Computed values

We ran harmonic transition-state theory on optB88-vdW//rev-vdW-DF2 on the reaction HCN* → CN* + H* on Rh(100) (remark: the same calculation in rev-vdW-DF2 missed its lab check on barriers) and found that its log10 of the forward rate coefficient in s⁻¹ at 200 °C is 7.3, its log10 of the forward rate coefficient in s⁻¹ at 300 °C is 8.4, its log10 of the forward rate coefficient in s⁻¹ at 400 °C is 9.1, its log₁₀(k_−1/s⁻¹), reverse step, per site with θ = 1 for each reacting adsorbate, T = 300 °C is 6.3 and its log10 of the reactive sticking probability at 300 °C is 0.0.